monoclinic ordered Sr₀.₅Ca₀.₅Bi₂O₄ (space group No. 8) by r2SCAN+D3(BJ) → calculated VBM–CBM gap 3.01 eV
trigonal Ti₃S₂Se₂Te₂ (space group No. 156) by rev-vdW-DF2 → formation energy from the elements -1.12 eV atom⁻¹
rhombohedral CsErO₂ (space group No. 166) by DFT (PBEsol) → average volume per atom 17.7 Å^3/atom
tetragonal Rb₂MgMnF₆ (space group No. 123) by DFT (PBEsol) (remark: not the ground state) → average volume per atom 14.2 Å^3/atom
Sn2Ta2SSe7 (space group P3m1), +1.6% biaxial strain in the (0001) plane by DFT-LDA → near-Fermi-level density of states (DOS, window half-width ≈ 0.4 eV) 0.376 states/eV per atom
orthorhombic PdAu₂ (space group No. 63) by PET-OMat-S (machine-learned potential) → average volume per atom 17.0 Å^3/atom
MnAl (space group Pm-3m) by TM → near-Fermi-level density of states (DOS, window half-width ≈ 0.2 eV) 0.976 states/eV per atom, avg. Fermi velocity v_F 2.777 10⁵ m/s, near-E_F spin polarization -82.80 %, max. atomic spin moment m_s 1.900 μB [experiment: MnAl (τ, P4/mmm): ordered moment 1.94 μB (for Mn)]
monoclinic C₂N₂O₆S₂ (space group No. 15), 1.5 GPa by r2SCAN+D3(BJ) → average volume per atom 11.8 Å^3/atom
SrTiNiAs2 (space group I-4m2) by rMS-RPBEl (remark: doubtful: it includes the strain energy of another functional's geometry) → formation energy from the elements -0.88 eV atom⁻¹
triclinic C₁₄H₁₆Cu₂N₈S₄ (space group No. 2), 1 GPa by r2SCAN+D3(BJ) → net magnetic moment μ 0.05 μB/atom
Zr4AsSe5 (space group C2/m), -1.2% biaxial strain in the (001) plane by r2SCAN meta-GGA → calculated VBM–CBM gap 0.00 eV
orthorhombic CuAlTe₂ (space group No. 31) by SevenNet-0 (machine-learned potential) → lowest optical-branch frequency at the BZ center (negative for an imaginary mode) 42.88 1/cm
hexagonal MoC (space group No. 194) by HSE06 hybrid DFT → average volume per atom 11.7 Å^3/atom
HfSnPt2S8 (space group P2/m), -1% biaxial strain in the (001) plane by r2SCAN+rVV10 → average volume per atom 20.7 Å^3/atom
orthorhombic ordered Hg₀.₅Zn₀.₅Se₀.₅Te₀.₅ (space group No. 31) by Stillinger-Weber (force field) (remark: without LO-TO splitting) → highest phonon wavenumber at q = 0 (without LO–TO splitting) 316 1/cm
trigonal Ge₃Si₂C (space group No. 156), uniaxial [0001] strain of +3% by HSE06 hybrid DFT → near-Fermi-level density of states (DOS, window half-width ≈ 0.4 eV) 0.074 states/eV per atom
CaGe2S3 (space group P-3m1) by OFR2 → formation energy from the elements -0.86 eV atom⁻¹
trigonal NbV₃CN₃ (space group No. 156) by PET-OMat-S (machine-learned potential) → shear modulus (VRH average) 196.0 GPa, Young's modulus E in the Hill approximation 485.4 GPa, C11 537.6 GPa, C12 138.8 GPa, C13 193.9 GPa, C33 683.5 GPa
orthorhombic Hf₂Zr₂CrN₅ (space group No. 71), collinear AFM, moments changing sign from one (110) plane to the next by r2SCAN meta-GGA (remark: doubtful: this method may have relaxed the cell to another structure than the given one) → near-Fermi-level density of states (DOS, window half-width ≈ 0.4 eV) 0.306 states/eV per atom, near-E_F spin polarization -1.50 %, max. atomic spin moment m_s 3.061 μB, energy relative to the FM-initialized state 172.8 meV per Cr atom
InSb4Te7 (space group P-3m1), -0.8% biaxial strain in the (0001) plane by rev-vdW-DF2 → near-Fermi-level density of states (DOS, window half-width ≈ 0.4 eV) 0.272 states/eV per atom, ΔE vs. the undeformed cell 0.579 meV/atom, mean in-plane stress (negative in compression) -0.461 GPa
FeCo5 (space group Cmmm) by DFT (PBEsol) → net magnetic moment μ 1.75 μB/atom
TiRh4In3 (space group I4/mmm) by LAK (remark: doubtful: it includes the strain energy of another functional's geometry) → formation energy from the elements -0.60 eV atom⁻¹
BaFePtP2 (space group F222) by r2SCAN meta-GGA → average volume per atom 20.2 Å^3/atom
tetragonal Li₄NI (space group No. 129) by optB88-vdW → calculated VBM–CBM gap 0.44 eV
Nb3Mn5Co3Al (space group P3m1) by DFT (PBEsol) → average volume per atom 12.3 Å^3/atom
rhombohedral TlUF₆ (space group No. 148) by HISS (remark: doubtful) → shear modulus (VRH average) 5.12 GPa, Young's modulus E in the Hill approximation 12.89 GPa, C11 24.53 GPa, C12 10.20 GPa, C13 3.29 GPa, C33 9.64 GPa
tetragonal BaLaPt (space group No. 129) by PET-MAD-S 1.6 (machine-learned potential) → shear modulus (VRH average) 9.73 GPa, Young's modulus E in the Hill approximation 26.91 GPa, C11 53.15 GPa, C12 22.81 GPa, C13 34.71 GPa, C33 60.25 GPa
Na2BrI (space group P4/mmm), P2/m order with 67% unlike pairs by r2SCAN meta-GGA → average volume per atom 30.0 Å^3/atom
hexagonal Sc₅Ge₃ (space group No. 193), +3% (0001) biaxial strain by PET-OMAD-S (machine-learned potential) → ΔE vs. the undeformed cell 22.23 meV/atom, mean in-plane stress (negative in compression) 5.707 GPa
hexagonal LuNi₃Si₂ (space group No. 191), +0.5% (0001) biaxial strain by r2SCAN meta-GGA → cell parameter a 5.104 Å, c lattice constant 3.576 Å, density ρ 8.382 g cm⁻³, mean distance to the closest neighbouring atom 2.422 Å, shortest Lu–neighbor distance in the first coordination shell 2.947 Å, longest center-to-vertex distance in the Lu coordination polyhedron 3.116 Å
monoclinic TaTiSi₄ (space group No. 13), (100)-plane biaxial strain: +1.5%, cell clamped out of plane by r2SCAN+SOC → near-Fermi-level density of states (DOS, window half-width ≈ 0.4 eV) 0.286 states/eV per atom
tetragonal PtPd₂Au (space group No. 123), +2% (001) biaxial strain by r2SCAN+SOC (remark: doubtful) → ΔE vs. the undeformed cell 4.793 meV/atom